Computed values

At the r2SCAN level, Li1 Os2 (space group P$\bar{3}$m1, trigonal) shows a calculated band gap of 0.00 eV.